Computed values

Within MEAM (force field), a (001)-oriented surface of tetragonal Ni2Cr [I4/mmm] (5.3 Å thick film) is found to have an E_surf of 1.79 J m-2.
Within r²SCAN, a (11-20)-oriented surface of hexagonal Sc2N [P63mc] (6.4 Å thick film) (remark: doubtful: the cells may differ in a second way, such as a distortion that only some of them made, so their differences needn't come from the stated change) is found to have an E_surf of 1.72 J m-2.
Within r2SCAN+rVV10, a (110)-oriented surface of tetragonal RuMnNbTi [P4mm] (15.0 Å thick film) is found to have an E_surf of 3.15 J m-2.
Within HSE, a (110)-oriented surface of orthorhombic TaLaO4 (11.4 Å thick film) is found to have an E_surf of 0.87 J m-2.
The (001) surface of Pd5Al2 [C2/c] (7.1 Å film) was studied in GGA-PBEsol, where its E_surf equals 1.82 J m-2.
Within PET-MAD-S 1.6 (machine-learned potential), a (110)-oriented surface of tetragonal W4Ti [I4/m] (10.0 Å thick film) is found to have an E_surf of 4.06 J m-2.
Within HSE, a (110)-oriented surface of tetragonal Al5NiCo4 [P4/mmm] (6.0 Å thick film) (remark: doubtful: it includes the strain energy of another functional's geometry) is found to have an E_surf of 2.31 J m-2.
Within r²SCAN, a (001)-oriented surface of monoclinic ThPo2Br2 [C2/m] (13.5 Å thick film) (remark: doubtful: it includes the strain energy of another functional's geometry) is found to have an E_surf of 0.07 J m-2.